| formula | symmetry | case | method | remark | result |
|---|---|---|---|---|---|
| tetragonal W₂N of β-Mo₂N type, bare (001) surface | - | ordered monolayer of the amine C4H11N (R-NH2 → RNH2*, R = butyl), coverage 5.46 molecules nm⁻², 1 per surface cell | BEEF-vdW on rev-vdW-DF2 geometries | not checked against measurements; the uncoated surface has a lower, rebuilt form | reaction energy per molecule (from the uncoated surface and the gas, negative if favourable) -1.10 eV |
| an extra Sc atom in organosilicate glass (SiCOH) with two methyl groups to three Si | - | charge +1, mean over cells | DFT-r2SCAN | the glass is a bond-switching model | Bader charge of Sc (at the start of migration) 2.08 e; net spin moment (at the start of migration) 0.0 μB; distance from Sc to its nearest atom (at the start of migration) 1.86 Å; strain energy of the glass (at the start of migration) 9.42 eV |
| amorphous InZnO_x (In/Zn = 1/2) | - | In atom (bonded to 6 O at 2.06 to 2.46 Å), quenched structure 7, no defects | DFT-r2SCAN | such values missed their lab check, which had only other elements; a learned potential made the glass | quadrupole coupling C_Q of ¹¹⁵In -269 MHz; field-gradient asymmetry η 0.02 |
| third transition state in the aqueous cleavage of the Si-Si bond of SiH2F-SiH3 (a cluster model of silicon) by water (helped by NH3) | - | 3 further explicit waters, etchant at 1 mol/L, associative path; at this point: H transfer | ωB97M-V/SMD//B3LYP-D4 | - | intrinsic atomic orbital charge on the central Si 1.42 e; intrinsic atomic orbital charge on the leaving Si -0.11 e |
| thermal-mode ALD of Al₃Ti, step 1 TiI₄, step 2 Al(CH₃)₃, on the Al-terminated Al₃Ti(110) growth surface | - | doses: 10 Pa for 2 s then 100 Pa for 10 s, with 5 s purges | a mean-field microkinetic model on r2SCAN+rVV10//rev-vdW-DF2 (worse than guessing on published processes) | this model missed its lab check; saturation is unsure, as dense layers rebuild the surface; the cycles deposit an excess of the co-reactant's metal, with solid C favoured; the co-reactant alone keeps depositing its own metal; not yet steady | net Al growth per cycle (400 °C) 10 atoms/nm² |
| amorphous In-Ga oxide (In:Ga = 1:5) | - | Ga atom (bonded to 4 O at 1.81 to 1.84 Å), defect-free, quenched sample 6 | HSE06 on r2SCAN geometries | such values missed their lab check; a learned potential made the glass | quadrupole coupling C_Q of ⁷¹Ga -7.1 MHz |
| dissociation of adsorbed SiH₄ into adsorbed SiH₃ and H on the Cl-covered, Si-terminated NiSi₂(111) surface (7.8 Cl nm⁻²) | - | 1.15 nm² surface supercell | RPBE//rev-vdW-DF2 | the surface itself rearranges; the layer rearranges into a higher form than its reference, and a lower one may exist | activation barrier from the adsorbed reactant 2.67 eV; reverse activation barrier from the separately adsorbed products 0.70 eV; energy of the transition state relative to the gas-phase reactant 2.73 eV; energy of the transition state less that on the clean surface, both relative to the gas 1.67 eV |
| reaction Ti(CH3)Cl3* → TiCl3* + CH3* on Al-terminated γ-TiAl(110) precovered with 3.7 CH3CH(CH2)CH3 per nm² | - | 1.37 nm² surface supercell | harmonic transition-state theory on rev-vdW-DF2 | this method missed its lab check on clean surfaces' barriers; the layer rearranges into a higher form than its reference, and a lower one may exist; the saddle has no imaginary mode on a rigid slab; may include a further rebuilding of the surface; may be too fast, as any rise to the separated fragments isn't counted | log10 of the forward rate constant in s⁻¹ (200 °C) 6.4; log10 of the forward rate constant in s⁻¹ (300 °C) 7.6; log10 of the forward rate constant in s⁻¹ (400 °C) 8.5 |
| amorphous InZnO_x (In/Zn = 1/5) | - | O atom (bonded to 2 In and 2 Zn; 2.88 Å from the defect) at an O vacancy holding one H (charge -1; as H on metal; the missing O was bonded to 1 In and 3 Zn; nearest metals Zn at 1.7 Å, Zn at 1.9 Å, In at 2.1 Å, Zn at 2.6 Å and Zn at 2.9 Å) | DFT-r2SCAN | not checked against measurements; a learned potential made the glass; it may ionize in a larger cell; metals trap two of the electrons, and in HSE06 such forms are almost never as stable as charge +1; without the cell's charged background, about 0.2 eV higher per unit of positive charge; with the core hole its sign may differ | initial-state O 1s binding-energy shift (relative to its element's mean in the defect-free film) 0.45 eV; initial-state O 1s binding-energy shift (relative to the same atom without the defect) -0.08 eV |
| amorphous phase of In-Ga-Zn-O with 1:2:1 cation stoichiometry | - | O atom (neighbours Ga at 1.84 Å (which has 3 O), Zn at 1.88 Å (4 O), In at 2.04 Å (6 O); 3.01 Å from the defect) at an O vacancy holding one H (charge 0; as H on metal; the missing O was bonded to 2 Ga and 1 Zn; nearest metals Zn at 1.7 Å, Ga at 1.9 Å, Ga at 1.9 Å, Ga at 3.1 Å and Zn at 3.3 Å) | LAK on r2SCAN geometries | not checked against measurements; a learned potential made the glass; it may ionize in a larger cell; this form is never the stable one in HSE06 | isotropic ¹⁷O hyperfine coupling -84.0 MHz; principal ¹⁷O hyperfine value (smallest in size) -76.0 MHz; principal ¹⁷O hyperfine value (middle in size) -76.0 MHz; principal ¹⁷O hyperfine value (largest in size) -101 MHz |
| bare Rh(111) | - | reaction BH3 → BH2* + H* (dissociative adsorption), 0.99 nm² cell | r2SCAN+rVV10 | this method missed its lab check on barriers; a higher saddle may lie on the way; a lower path may exist; other bonds change too; r2SCAN+rVV10's magnetism here may be an artefact; the saddle covers only a later part of the step | activation barrier (from the adsorbed state) 0.08 eV; transition-state energy (relative to the separated reactants) -2.88 eV |
| amorphous InGaO_x (In/Ga = 2/1) | - | O atom (bonded to 1 In and 2 Ga; 2.82 Å from the defect) at an O vacancy holding one H (charge +1; as H on metal; the missing O was bonded to 2 In and 1 Ga; nearest metals Ga at 1.9 Å, In at 2.3 Å, In at 2.6 Å, In at 3.2 Å and In at 3.4 Å) | HSE06 on r2SCAN geometries | such values missed their lab check; a learned potential made the glass | quadrupole coupling C_Q of ¹⁷O 4.43 MHz |
| Si(111), with one H on each top Si atom, after 7.8 exchanges per nm² of H for F | - | one impact of a neutral 50 eV Ar atom, incident along the normal, aimed at a point 0.1 Å from the highest Si atom, on a line that passes 0.10 Å from F 1.6 Å above the top and 0.10 Å from Si at the top, slab at 0 K, depths below the host's highest atom, negative above it | r2SCAN molecular dynamics | one trajectory, not a mean | kinetic energy of the projectile (at 0.8 fs) 50.00 eV; kinetic energy of the projectile (at 5 fs) 49.85 eV; kinetic energy of the projectile (at 9.2 fs) 47.83 eV; kinetic energy of the projectile (at 13.5 fs) 34.90 eV; kinetic energy of the projectile (at 17.2 fs) 15.98 eV; kinetic energy of the projectile (at 20.7 fs) 5.04 eV |
| Ge(100)-(2×1) with every dimer capped by one OH and one H, the OH groups aligned on one side of the row | - | F atom (bonded to Ge of the surface) of reacted NF3 (split into F2N (on Ge) and F (on Ge)), areal coverage of 0.78 per square nanometer | r2SCAN ΔSCF on r2SCAN+rVV10 geometries | other products may be lower | core-level F 1s binding energy (from the vacuum level of the adsorbate-free surface, calibrated to one measured line) 689.04 eV |
| NH3 adsorbed on Ru/Si-terminated CsCl-type RuSi(110) precovered with 10.3 Si per nm² | - | 0.97 nm² cell | rev-vdW-DF2 | this method missed its lab check on clean surfaces | adsorption energy (negative if bound) -0.75 eV; change in adsorption energy from the clean surface (positive if weaker) 0.25 eV |
| c-boron nitride | - | nearest-neighbor Hᵢ–S_N pair, charge +1, spin 1/2, about Cs symmetry, nucleus: B with 1 H at 1.34 Å, 2 N at 1.46 Å and 1 S at 1.72 Å, with the most spin | r2SCAN on HSE06 geometries | this charge is never the stable one | quadrupole coupling eQVzz/h of ¹¹B 1.15 MHz; net spin on the atom (in its Voronoi cell) 0.392 electrons |
| gas-phase abstraction Pt(MeCp)(CH3)3 + CF3 → Pt(MeCp)(CH2)(CH3)2 + CHF3 | - | - | ωB97X-D3(BJ) | - | activation entropy at 298 K and 1 bar (from separated reactants, doublet path) -168.8 J/(mol K); zero-point contribution to the activation enthalpy (from separated reactants, doublet path) -10.2 kJ/mol |
| Li-Nb codoped zincblende GaN with 16.7% and 16.7% of the cations replaced, respectively | - | zero stress, one Ga₃₂Li₈Nb₈N₄₈ special quasirandom structure (SQS) | DFT-PBEsol | not checked against measurements | lattice constant a 4.561 Å |
| interstitial O near the interface of monoclinic HfO2(001) on amorphous SiO2 | - | 0.3 Å into the monoclinic HfO2 from interface 2, bonded to 2 O at charge +2, bonded to 2 Hf + 1 Si at charge -2 | HISS | one site in one model; a metastable level in HSE06; the same calculation in HSE06 missed its lab check | transition level above valence band of monoclinic HfO2 (0/-1) 3.34 eV; transition level above valence band of monoclinic HfO2 (-1/-2) 2.87 eV |
| monoclinic hafnium oxide | P2₁/c, #14 | nearest-neighbor W_Hf–Sc_Hf pair, charge -1, spin 1, about C1 symmetry, nucleus: Hf with 7 O at 2.04 to 2.25 Å, 3.42 Å from the atom with the most spin | DD-PBE0 on HSE06 geometries | hardly checked against measurements for such a metal; the isotropic part lacks core polarization | isotropic ¹⁷⁷Hf hyperfine coupling a 8.31 MHz; axial ¹⁷⁷Hf hyperfine coupling b (A∥ = a + 2b) 0.26 MHz |
| lone Ru adatom at an A step (square microfacet) of Ru(0001), with Mn at every third step-edge site | - | - | r2SCAN+rVV10 | the added element's arrangement is assumed | energy at the step's foot relative to the terrace -1.121 eV |
| the reaction Al(N(CH3)2)2(EtCp)* → Al(N(CH3)2)(EtCp)* + N(CH3)2* on Al-terminated Ni2Al3(10-11) | - | - | harmonic transition-state theory on RPBE//rev-vdW-DF2 | the barrier may be far too high, as the path may not begin at the reactant's lowest pose | log10 of the backward rate constant in s⁻¹ (300 °C, per site at unit coverages) 0.6; log10 of the reaction probability per collision from the gas (300 °C) -4.8 |
| Zn-substituted γ-InSe (R3m, 6.25% Zn on the In site, 1.1×10²¹ cm⁻³) | - | bulk layered material, dopants in the neutral charge state, periodically repeated, on the site beside 3 Se and 1 In below the midplane of its layer (along z), pristine-host r2SCAN+rVV10 cell, 3m point symmetry, without SOC | LAK on r2SCAN+rVV10 geometries | not checked against measurements; another form is close in energy, and other methods may prefer it | magnetic moment per dopant 0.67 μB; magnetic moment on Zn 0.02 μB; magnetic moment on Zn's neighbors 0.22 μB |
| amorphous GaZnO_x (Ga/Zn = 1/5) | - | Zn atom (neighbours O at 1.91, 1.95 and 1.99 Å; H at 1.78 Å; nearest metal Zn at 2.88 Å; 1.78 Å from the defect) at an O vacancy holding one H (charge +1; as H on metal; the missing O was bonded to 4 Zn; nearest metals Zn at 1.6 Å, Zn at 2.0 Å, Zn at 2.1 Å, Zn at 2.9 Å and Zn at 3.5 Å) | HSE06 on r2SCAN geometries | such values missed their lab check; a learned potential made the glass | quadrupole coupling C_Q of ⁶⁷Zn -16.3 MHz; field-gradient asymmetry η 0.78 |
| hydroxylated alpha-phase Al₂O₃ (0001) with 15.3 × 10¹⁴ bridging OH groups per cm² | - | surface O atom (bonded to H and 2 Al, and to La of the adsorbate; donating 2 H bonds to O; 0.1 Å above the adsorbate-free surface's top heavy atom) beside intact adsorbed LaCp3, areal coverage of 0.73 per square nanometer | r2SCAN ΔSCF on r2SCAN+rVV10 geometries | its lab check passed, but had no case like this | core-level O 1s binding energy (from the vacuum level of the adsorbate-free surface, calibrated to one measured line) 535.52 eV; core-level O 1s binding-energy shift (relative to the substrate's own line) 1.28 eV; initial-state part of the O 1s shift (relative to the substrate's own line) 0.95 eV; final-state (screening) part of the O 1s shift (relative to the substrate's own line) 0.33 eV |
| bilayer of ZrSSe (Se-Zr-S from the bottom) on GaSe with its upper layer shifted 5/6 of the cell's long diagonal from AbbA AbC stacking | - | letters read from the bottom, capitals for anions, all layers strained to one lattice, AbbA BcA stacking at 1/3 | r2SCAN+rVV10 | not checked against measurements | energy relative to AbbA BcA stacking 48.63 meV per unit cell; interlayer spacing between the facing atomic planes 3.566 Å; electrostatic potential step (vacuum above minus below) -29.9 mV |
| N-modified Mo(110) (3.6 N nm⁻² added to the bare surface) | - | recoil ejection of Mo from the surface, θ = 0° kick along the outward normal to Mo, 11.49 eV, anchored by 10 Mo-Mo and 1 Mo-N bonds, 1.08 Å below the highest atom, 0.84 nm² cell, 0 K, single trajectory | r2SCAN molecular dynamics | - | rise of the Mo (at 100.73 fs) 3.50 Å; rise of the Mo (at 131.6 fs) 4.03 Å; rise of the Mo (at 170.08 fs) 4.50 Å; rise of the Mo (at 226.22 fs) 5.02 Å |
| GaAlSb₂ | P-4m2, #115 | Na_Ga, ordered alloy | DD-RSH-CAM | a further charge may be stable | highest stable charge 0.00 e; lowest stable charge -2 e |
| asymmetric 35.4° grain boundary (1 -4 1)/(-11 -4 5) (Σ27) in fcc Al | - | - | DFT-r2SCAN | - | excess volume per area 0.44 Å |
| amorphous phase of In-Ga-Zn-O with 10:1:1 cation stoichiometry | - | O atom (bonded to 3 In at 2.02 to 2.11 Å), quenched structure 5, no defects | DFT-r2SCAN | such values missed their lab check; a learned potential made the glass | quadrupole coupling C_Q of ¹⁷O 5.03 MHz; field-gradient asymmetry η 0.09 |
| hydroxylated (001) surface of anatase TiO₂ with 4.7 terminal OH groups per nm² | - | N atom (in C6H18N3O3Ti; bonded to 2 C and Ti; one of 3 alike) of the adsorbed product of the step O-Ti(NMe2)3* + O3 → O-Ti(NMe2)2(NMeCH2-OOOH)* (earlier: Ti(NMe2)4 binds at O-H and loses NMe2 as HNMe2), areal coverage of 0.78 per square nanometer | r2SCAN ΔSCF on r2SCAN+rVV10 geometries | not checked against measurements; the real surface's full reconstruction is left out; the product may have lower forms | core-level N 1s binding-energy shift (relative to N bonded to 2 C and Ti in gaseous Ti(NMe2)4) 0.47 eV; initial-state part of the N 1s shift (relative to N bonded to 2 C and Ti in gaseous Ti(NMe2)4) 1.31 eV; final-state (screening) part of the N 1s shift (relative to N bonded to 2 C and Ti in gaseous Ti(NMe2)4) -0.84 eV |
| gaseous Ge(OMe)2 | - | name: dimethoxogermanium | binary-encounter-Bethe (BEB) theory on G0W0 levels//ωB97X-D3(BJ) | not checked against measurements | total electron-impact ionization cross section at 70 eV 13.0 Å²; total electron-impact ionization cross section at 100 eV 12.8 Å²; total electron-impact ionization cross section at 200 eV 10.3 Å²; total electron-impact ionization cross section at 500 eV 6.14 Å²; total electron-impact ionization cross section at 1000 eV 3.74 Å² |